Calculated properties

Ti3NiS6 [R-3, No. 148] was studied in AM05, where its electronic DOS in a window of about ±0.2 eV centered on the Fermi energy equals 0.355 states/eV per atom.
ordered PbS0.2Te0.8 [R-3m, No. 166] ((11-20) biaxial strain, ε = +0.75%) was studied in PET-OMat-S (machine-learned potential), where its atomic volume equals 33.9 A^3/atom.
Y2ScAlN4 [I-4m2, No. 119] was studied in r²SCAN, where its median energy of optical excitations equals 5.632 eV.
Ni2Pd5 [C2/m, No. 12] was studied in PBEsol, where its calculated VBM–CBM gap equals 0.00 eV.
PtV2SnS8 [P2/m, No. 10] was studied in HSE06+D3(BJ), where its net spin moment equals 0.17 Bohr magnetons per atom.
Within r²SCAN, Cu4Zn2SiGeSe6Te2 [Pm] (+1.8% shear strain between [010] and [100]) (remark: doubtful: the gap is so narrow that the bands may be crossed or inverted) is found to have a calculated direct gap E_g,dir of 0.130 eV.
Within PBEsol, V2AgO6 [P-1, No. 2] is found to have a lattice parameter a of 3.614 Å, a b lattice parameter of 5.112 Å, a length of lattice vector c of 6.908 Å, a mass density of 4.253 g/cm3 and a mean nearest-neighbour distance of 1.758 Å.
Within PBEsol, V2Al5Fe [Cmmm, No. 65] is found to have a net spin moment of 0.54 Bohr magnetons per atom.
Within r²SCAN, LiY2Cu2 [P4/mbm] (at 4 GPa) (remark: doubtful) is found to have an electronic DOS in a window of about ±0.2 eV centered on the Fermi energy of 0.756 states/eV per atom.
SnC2Si13 [P-42m] was studied in MACE-MPA-0 (machine-learned potential), where its atomic volume equals 18.1 A^3/atom.
Within BLYP, Ti3TaC3 [Cmcm, No. 63] is found to have an electronic DOS in a window of about ±0.4 eV centered on the Fermi energy of 0.379 states/eV per atom.
ordered PbGe0.75Sn0.25 [Cmm2, No. 35] ((100) biaxial strain, ε = +3%) was studied in HSE06, where its electronic DOS in a window of about ±0.2 eV centered on the Fermi energy equals 0.245 states/eV per atom.
Within HISS, MgCdScN [R3m] is found to have an electronic DOS in a window of about ±0.4 eV centered on the Fermi energy of 0.348 states/eV per atom.
Zr3IrCo2 [P-3m1, No. 164] was studied in PBEsol (remark: not the ground state), where its formation energy equals -0.48 eV/atom.
A 2D form of VOCl was studied in WC, where its electronic DOS in a window of about ±0.2 eV centered on the Fermi energy equals 0.891 states/eV per atom, its spin polarization near E_F equals 100 % and its largest local magnetic moment (spin contribution) equals 1.510 Bohr magnetons.
C4H10 [P21/c] (at 4 GPa) was studied in HSE06+D3, where its calculated direct gap E_g,dir equals 9.188 eV.